Task: estimate the PET-OMAD-S (machine-learned potential) result for the MoRh₂Zn(110) surface [P4/mmm, #123] (t_film = 3.9 Å).
Answer: surface energy 2.4 J/m²

Q: What does PBEsol give for the Sc₂Cu₂Zn(100) surface [P4/mbm, #127] (t_film = 7.0 Å)?
A: The surface energy is 1.6 J/m².

Task: estimate the optB88-vdW result for the Zr₆VGa₂(10-10) surface [P-62m, #189] (t_film = 13.0 Å) (remark: doubtful: it includes the strain energy of another functional's geometry).
Answer: surface energy 1.8 J/m²

Task: estimate the BLYP result for the Hf₅N₄(100) surface [I4/m, #87] (t_film = 10.6 Å) (remark: doubtful: it includes the strain energy of another functional's geometry).
Answer: surface energy 1.8 J/m²

Task: estimate the LDA result for the Sc₅Ru₄Au(101) surface [P4/mmm, #123] (t_film = 9.4 Å) (remark: doubtful: it includes the strain energy of another functional's geometry).
Answer: surface energy 2.5 J/m²

Task: estimate the r2SCAN result for the BaCu₂Ga₅(010) surface [Immm, #71] (t_film = 10.6 Å).
Answer: surface energy 0.9 J/m²

Task: estimate the PBEsol result for the Ti₂MoAl₃(100) surface [Cmmm, #65] (t_film = 4.1 Å).
Answer: surface energy 1.8 J/m²

Q: What does r2SCAN give for the Ti₂Pt(100) surface [I4/mmm, #139] (t_film = 11.0 Å)?
A: The surface energy is 2.4 J/m².

Task: estimate the HISS+SOC result for the CuSn₂(001) surface [Pnma, #62] (t_film = 11.7 Å) (remark: doubtful: it includes the strain energy of another functional's geometry).
Answer: surface energy 0.5 J/m²

Task: estimate the HSE06 result for the Ca₂ZnO₃(100) surface [Immm, #71] (t_film = 9.7 Å).
Answer: surface energy 1.4 J/m²

Q: What does PBEsol give for the CoAg₂Al₂(11-20) surface [R3m, #160] (t_film = 5.6 Å)?
A: The surface energy is 1.2 J/m².

Q: What does MACE-MPA-0+D3(BJ) (machine-learned potential) give for the (001) surface of AuInTe2 [I-42m] (20.7 Å film)?
A: The surface energy is 0.3 J/m².

Task: estimate the MACE-MPA-0 (machine-learned potential) result for the ZrCuGa(010) surface [Pnma, #62] (t_film = 6.2 Å).
Answer: surface energy 1.6 J/m²

Task: estimate the MACE-MPA-0 (machine-learned potential) result for the RbBaBr₃(100) surface [Pmmn, #59] (t_film = 4.9 Å).
Answer: surface energy 0.2 J/m²

Task: estimate the HSEsol result for the Ag₄Cu(100) surface [Cmcm, #63] (t_film = 7.9 Å) (remark: doubtful: it includes the strain energy of another functional's geometry).
Answer: surface energy 1.1 J/m²

Q: What does PBEsol give for the LaZnNiGe₂(100) surface [I-4m2, #119] (t_film = 4.1 Å)?
A: The surface energy is 1.3 J/m².

Task: estimate the N12 result for the (010) surface of CsRbHOCl [Cm] (6.5 Å film) (remark: doubtful: it includes the strain energy of another functional's geometry).
Answer: surface energy 0.2 J/m²

Task: estimate the HISS result for the InGaNAs(11-20) surface [R3m, #160] (t_film = 7.4 Å) (remark: doubtful: it includes the strain energy of another functional's geometry).
Answer: surface energy 0.2 J/m²

Task: estimate the HISS result for the KEuPdO₃(100) surface [C2/m, #12] (t_film = 6.3 Å) (remark: doubtful: it includes the strain energy of another functional's geometry).
Answer: surface energy 0.7 J/m²

Q: What does MACE-MPA-0 (machine-learned potential) give for the (100) surface of TaNbWSi6 [Fmm2] (9.2 Å film)?
A: The surface energy is 1.8 J/m².

Task: estimate the r²SCAN+D3(BJ)-ATM result for the K₂AuAgO₄(010) surface [Amm2, #38] (t_film = 4.3 Å) (remark: doubtful: it includes the strain energy of another functional's geometry).
Answer: surface energy 0.3 J/m²

Task: estimate the PBEsol result for the InSeO₃F(100) surface [P-1, #2] (t_film = 8.2 Å).
Answer: surface energy 0.3 J/m²

Q: What does PET-OMAD-S (machine-learned potential) give for the SrCuBi(11-20) surface [P-6m2, #187] (t_film = 13.6 Å)?
A: The surface energy is 0.7 J/m².

Q: What does LDA give for the BaMg₂O₃(100) surface [Immm, #71] (t_film = 8.9 Å) (remark: doubtful: it includes the strain energy of another functional's geometry)?
A: The surface energy is 1.5 J/m².